Simulation summary

DFT-r2SCAN run on Pd3Zn4 (space group R-3m, #166) finished: bare plasma frequency ωpl = 6.70 eV, root-mean-square Fermi velocity = 8.22 ×10⁵ m/s, ρ0 × λ = 9.51 ×10⁻¹⁶ Ω m², minimum plasma energy ħω_p = 6.48 eV, max. plasma freq. = 6.81 eV, product of resistivity and electron mean free path along the most favourable axis = 9.23 ×10⁻¹⁶ Ω m²
r²SCAN+rVV10 shifted to the HSE06 gap run on SnP2H8Br6 (space group Fm-3m, #225) finished: long-wavelength refractive index = 1.92, clamped-ion dielectric permittivity ε(∞) = 3.69, optical constant n at 589 nm = 2.00, threshold energy for direct absorption of 1 per micrometer = 2.74 eV, theoretical blueshift of the absorption onset from the bandgap = 0.36 eV, threshold energy for direct absorption of 10 per micrometer = 3.74 eV
r²SCAN+rVV10 run on C6H18Cl2CoN18O4 (space group P1, #1) finished: closest N–H contact distance = 1.02 angstrom, closest C–H contact distance = 1.08 angstrom, closest C–N contact distance = 1.31 angstrom, closest O–Cl contact distance = 1.45 angstrom, closest Co–N contact distance = 1.89 angstrom, closest H–Cl contact distance = 2.17 angstrom
r²SCAN+rVV10 run on Nb2PdSe2S4 (space group C2/m) finished: interband ε2 averaged over 800–2500 nm = 7.0
DFT-r2SCAN run on SrAgGaSn2 (space group I-4m2, #119) finished: reflectance at a wavelength of 450 nm = 56 %, reflectance at a wavelength of 550 nm = 58 %, reflectance at a wavelength of 633 nm = 55 %, reflectance at a wavelength of 650 nm = 55 %
r²SCAN+rVV10 run on KPb2LaSe4 (space group P2/m, #10) finished: m*_DOS (electrons) = 0.47 m0, effective conduction band density of states (300 K) = 8e+18 cm^-3, CB1–CB2 separation = 0.42 eV, valence-band hole effective mass = 0.84 m0, hole density-of-states effective mass = 0.81 m0, valence band effective density of states Nv at 300 K = 1.8e+19 cm^-3
DFT-r2SCAN run on CsNdCr2O8 (space group P2/c, #13) finished: volume = 16.8 Å³ per atom
DFT-r2SCAN run on MgVRhIr (space group F-43m) finished: bare conduction-electron plasma energy Ep = 2.41 eV, lowest plasmon energy = 17.25 eV, fraction of incident sunlight absorbed by an opaque specimen = 41 %, T_lum (film thickness 10 nm) = 17 %, interband ε2 averaged over 800–2500 nm = 41